Formula; Space group; System; Theory; Result
AgSn2GeAs4; I-42m; -; r2SCAN+rVV10; DOS at EF 0.28 per eV per atom
Sr5Sb3F; I4/mcm; -; r2SCAN+rVV10 shifted to the HSE06 gap; "long-wavelength refractive index 2.95; electronic dielectric constant 8.70; RI at 589 nm 3.55; Δn(λ → ∞) 0.136; Δn at 589 nm 0.063; energy at which direct absorption first reaches 1 per micrometre 1.34 eV"
Ir3ZnAl2; P4/mmm; -; r²SCAN; "plasma energy 5.84 eV; root mean square (RMS) electron velocity on the Fermi surface 10.4 ×10⁵ m/s; ρ·λ 15.3 ×10⁻¹⁶ Ω m²; lowest plasma frequency ωp 5.11 eV; largest principal plasma frequency 6.17 eV; ρλ along the most favorable axis 13.7 ×10⁻¹⁶ Ω m²"
ordered La2In0.5Ga0.5; C2/m; -; r²SCAN; ΔEf -0.45 eV per atom
C4H14CaN2O7; P-1; -; r2SCAN+rVV10; "electron occupation of the 1s subshell per hydrogen atom 0.5; barycentre of the filled part of the H 1s band referenced to the valence band edge Ev -5.82 eV"
Pd3BiSb2; Cmcm; 121Sb Mössbauer parameters; r²SCAN; "Sb Mössbauer isomer shift with respect to InSb -0.60 mm/s; e²qQ for Sb -1.39 mm/s; antimony electric field gradient (Vzz) 3.17 ×10²¹ V/m²; EFG asymmetry (Sb) 0.36"
ScRh6GeP3; P-6; -; r²SCAN; "magnitude of CQ(Ge) 2.09 MHz; highest zero-field quadrupole resonance frequency of the Ge nuclei 0.349 MHz; phosphorus electric field gradient (Vzz) 4.10 ×10²¹ V/m²; EFG asymmetry (P) 0.85"
Yb2Ti2O7; Fd-3m; -; r²SCAN; "modulus of the Yb atomic spin moment with SO coupling 0.83 Bohr magnetons; net spin moment with SOC 1.84 μB per formula unit"
TlRu2(P2O7)2; P-1; -; r²SCAN; V/N 12.7 Å3/atom
brownmillerite-type Sr2Fe2O5; Ima2; -; r2SCAN+U shifted to the HSE06 gap; "long-wavelength refractive index 2.04; electronic dielectric constant 4.15; RI at 589 nm 2.12; Δn(λ → ∞) 0.041; Δn at 589 nm 0.048; reciprocal dispersive power 17"
K2BaBr6; P-1; -; r2SCAN+rVV10 shifted to the HSE06 gap; "refractive index at 589 nm for light polarized at 34° to a 1.74; RI at 589 nm (53° from the c axis) 1.75; RI at 589 nm (vibration direction 53° from b) 2.94"
Th3P4-type Pa3As4; -; -; r²SCAN; band center ε_4p − EF of occupied As states -3.12 eV
CsAg(BF4)2; R-3; -; HSE; theoretical bandgap energy 6.04 eV
Bi12O16(AsO4); I23; -; r²SCAN; "mean Bi Bader volume 20.5 Å3; mean As Bader volume 7.6 Å3; mean O Bader volume 14.4 Å3"
CaCo2Zn; R3m; -; r²SCAN; V/N 18.0 Å3/atom
Y2Co3Ru3B4; P2/m; -; r²SCAN; "rigidity modulus 117 GPa; E-modulus 297 GPa; Poisson's ratio 0.27; crystallographic density Dx 8.08 g/cm^3; bulk modulus under hydrostatic loading 211 GPa; A^U 0.02"